DFT results

| compound | space group | method | formation energy [eV/atom] |
|---|---|---|---|
| Cs-Ga-Bi compound Cs3Ga8Bi | No. 119 | r²SCAN | -0.2 |
| Y2PdTe6 (yttrium palladium telluride) | No. 12 | r2SCAN+rVV10 | -0.9 |
| La2O(IO3)(IO4) | Pca21 | r2SCAN+D4 | -1.9 |
| KNaAl2O4 | I-4 | r²SCAN | -2.8 |
| BaMnGe (barium manganese germanide) | No. 129 | r²SCAN | -0.5 |
| La-Ru compound La3Ru | No. 121 | r²SCAN | -0.2 |
| YRu2Si2 (yttrium ruthenium silicide) | No. 139 | r2SCAN+rVV10 | -1.0 |
| B3Ca3O9Y | No. 8 | GGA-PBEsol | -3.0 |
| ordered Ag2I0.5Cl2.5 | No. 12 | r2SCAN+D4 | -0.6 |
| PdAuBe | P4mm | r²SCAN | -0.3 |
| WAl2 | I4/mmm | r²SCAN | 0.0 |
| CoScO3 (cobalt scandium oxide) | No. 161 | r²SCAN | -2.5 |